DFT results

| compound | symmetry | system | theory | HSE06 ΔE_ads(S) [eV] |
|---|---|---|---|---|
| CaHg2Te3 | Cc | (010) surface | the study of adsorption in HSE06 (starting from r2SCAN+rVV10's structures) | 0.19 |
| TbCu4Ag | F-43m | (111) surface | the study of adsorption in HSE06 (starting from r2SCAN's structures) | -2.786 |